First-principles data

1. substitutional Sn on Si sites at the (110) twin boundary of MnP-type NiSi, 0.68 nm² per solute atom: GGA-PBEsol (remark: not checked against measurements) impurity segregation energy at the most favourable site with respect to a substitutional lattice site in bulk NiSi (negative = exothermic) -0.10 eV
2. Cl substituting for Si at the coincidence interface of Pnma NiSi(010) with two sheets of graphene, substituting on the most open Si site, one solute atom per 1.13 nm², matched at 4:21 surface cells, rotated by 12.6°, graphene strained by 2.4% and 1%: r2SCAN+rVV10 (remark: not checked against measurements; an idealized interface, with no sites tried inside the graphene; the solute relaxes over 1 Å off that site) solute binding energy relative to a substitutional site in bulk NiSi, negative if bound -3.54 eV
3. Cl substituting for Ni at the coincidence interface of Pnma NiSi(010) with Ta-terminated WC-type TaN(0001), on the highest-compression Ni site, 1 solute per 1.42 nm², 5:19 surface-cell ratio, 7.4° in-plane rotation, TaN under 3.5% and -3% strain: r²SCAN (remark: not checked against measurements; an idealized interface, with no sites tried inside the TaN; the solute relaxes over 1 Å off that site) solute binding energy relative to a substitutional site in bulk NiSi, negative if bound -2.89 eV